Calculated properties

formula & case & method & remark & Gibbs energy rise at 25 °C (between the two points that set ωB97M-V's barrier) [kJ/mol] \\
\hline
neutral Si–O bond hydrolysis in Si(OH)F$_2$–OSiH$_3$ (SiO$_2$ cluster model) in water & A-type (associative) path, +1 explicit H2O, neat water & B3LYP-D4/C-PCM & this method missed its lab check & 70.8 \\
wet-etch step in which liquid water breaks the Si-H bond of the silicon model cluster Si(SiH$_3$)$_3$-H & pure water, 6 explicit water molecules added, direct reaction, no adduct formed & B3LYP-D4/C-PCM & this method missed its lab check & 160.5 \\
aqueous oxidation of the Si-H bond of Si(CH3)3-H (a cluster model of hydrogen-rich SiC or SiCO) by HO2⁻ & extra explicit H2O: 3, etchant: 1 mol/L, reaction type: multistep oxidation & B3LYP-D4/C-PCM & this method missed its lab check & 109.8 \\
the aqueous oxidation of the Si-Ge bond of Si(GeH3)(OH)2-GeH3 (a cluster model of SiGe) by H2O2 & 1 further explicit water, etchant at 1 mol/L, multistep oxidation & B3LYP-D4/C-PCM & this method missed its lab check; ωB97M-V's barriers for Ge and SiGe are far above those from measured etch rates & 108.7 \\